DFT results

Formula; Symmetry; Case; Functional; Remark; Specific surface energy [J m-2]
ScRuGe; P-62m; (10-10) surface, 11.9 Å film; PET-OMAD-S (machine-learned potential); -; 2.1
Ta4InTe4Se4(001); F-43m, No. 216; 16.8-Å-thick slab; DFT-r2SCAN; -; 0.2
Na2CdPb(110); F-43m, No. 216; 10.6-Å-thick slab; DFT (LDA); doubtful: it includes the strain energy of another functional's geometry; 0.4
AgCuZn3(11-20); P3m1, No. 156; 4.2-Å-thick slab; PET-OMAD-S (machine-learned potential); -; 1.0
Cs3BrI2(100); Cmmm, No. 65; 12.6-Å-thick slab; MACE-MPA-0 (machine-learned potential); -; 0.1
RuNi2Si6; P-3m1; (10-10) surface, 6.7 Å film; PET-OMat-S (machine-learned potential); -; 1.3
ordered Zr0.5Ti0.5O2(100); C2/m, No. 12; 10.1-Å-thick slab; DFT-PBEsol; -; 1.2
ScTaGa2Si2(100); C2, No. 5; 8.9-Å-thick slab; PET-OMAD-S (machine-learned potential); -; 1.3
In2GaTe3(100); Immm, No. 71; 6.5-Å-thick slab; DFT (LDA); -; 0.5
ordered Sc0.8In0.2N(010); Immm, No. 71; 4.5-Å-thick slab; DFT-r2SCAN; -; 1.2
ordered Cd0.2Hg0.8Se(100); I-4m2, No. 119; 8.9-Å-thick slab; DFT-PBE; -; 0.1
Ti2Mo2CN(100); Imm2, No. 44; 4.2-Å-thick slab; DFT-PBEsol; -; 2.1